Computed values

Q: What does PBEsol give for the (100) Co5 Ir1 Ni1 surface (I4mm, no. 107) (t_film = 6.3 Å)?
A: The surface energy is 2.80 J/m².

Q: What does HSE06 give for the (110) In2 Pd3 Sb1 surface (Cmcm, no. 63) (t_film = 12.2 Å)?
A: The work function is 4.45 eV.

Q: What does r2SCAN give for the (010) surface of ScCuSnSe2Te (Cmcm) (13.4 Å film)?
A: The mean distance to the nearest neighbour is 2.607 Å, the distance between the film's outermost nuclei is 11.90 Å and the shortest distance between two atoms is 2.451 Å.

Task: estimate the r2SCAN result for the (001) Al surface (P4132, no. 213) (t_film = 10.4 Å).
Answer: work function 4.10 eV
Measurements on Al (fcc, Fm-3m) find a work function of 4.41 eV ((001) face).

Q: What does CHGNet 0.3.0 (machine-learned potential) give for VGeO4 (I41md)?
A: The bulk modulus is 182 GPa.

Q: What does PET-OMat-S (machine-learned potential) give for Co3 Nb4 (P6/mmm, no. 191)?
A: The volume is 14.8 Å³ per atom.

Task: estimate the HSE06 result for As1 Mg1 P1 Si1 (I212121, no. 24).
Answer: hole mass (harmonic mean over directions) 0.308 m_e

Q: What does r2SCAN give for the (10-10) Al6 Sc2 Zr1 surface (P6/mmm, no. 191) (t_film = 6.6 Å)?
A: The mean distance to the nearest neighbour is 2.728 Å, the distance between the film's outermost nuclei is 4.625 Å and the shortest distance between two atoms is 2.597 Å.